PBEsol on HSE06 geometries predicts that the W_Hf-Y_Hf complex in ordered Hf0.5Zr0.5O2 (Pc) (polar orthorhombic phase, Hf and Zr in alternate (001) planes, charge 0, spin 1/2, about C1 symmetry, nucleus: W with 7 O at 1.89 to 2.25 Å, part of the defect and with the most spin) (remark: transition-metal guests' couplings missed their lab check; much of the isotropic part may be the PAW potential's error; the PAW potential made test molecules' isotropic parts too large; the orbital term is left out, and may be large; the isotropic part lacks core polarization) has an isotropic component of the ¹⁸³W hyperfine interaction of -108 MHz.